{"compound": "Si(111)–OH (one Si–OH bond on each surface Si)", "system": "reacted HBr (split into Br (with no bond to the surface) and H (on O)), coverage 0.87 per nm²", "method": "r2SCAN on r2SCAN+rVV10 geometries", "remark": "an idealized termination; other products may be lower", "shift of the vacuum level by the adsorbate (relative to the adsorbate-free surface) [eV]": 0.82}
{"compound": "α-quartz SiO2(0001) with 9.7 geminal silanols per nm²", "system": "intact adsorbed SiCl2, coverage 0.70 per nm²", "method": "r2SCAN on r2SCAN+rVV10 geometries", "shift of the vacuum level by the adsorbate (relative to the adsorbate-free surface) [eV]": 0.41}
{"compound": "bare hexagonal La2O3(0001) surface", "system": "reacted NF3 (split into NO (with O from the slab, on La and O) and 3 × F (on La)), coverage 0.83 per nm²", "method": "r2SCAN on r2SCAN+rVV10 geometries", "remark": "other products may be lower", "shift of the vacuum level by the adsorbate (relative to the adsorbate-free surface) [eV]": 0.49}
{"compound": "adsorbate-free Ge(100) with buckled Ge-Ge dimers in a p(2×2) arrangement", "system": "adsorbed product of the step SiH2(NEt2)2 → SiH2(NEt2)* + NEt2*, coverage 0.78 per nm²", "method": "r2SCAN on r2SCAN+rVV10 geometries", "remark": "the product may have lower forms", "shift of the vacuum level by the adsorbate (relative to the adsorbate-free surface) [eV]": -0.54}